First-principles data

crystal; system; theory; remark; intrinsic-atomic-orbital (IAO) charge of O (ground state) [e]
monolayer MoS2 capped with amorphous HfO2; "O atom (bonded to 3 Hf at 2.02 to 2.21 Å; 2.2 Å from the defect's centre; 4.1 Å into the amorphous HfO2 from the interface) at an O vacancy (charge +2; 3.1 Å into the amorphous HfO2 from the interface) in a stack"; HSE06 on HSE06+D3(BJ) geometries; one small model of the interface; -0.79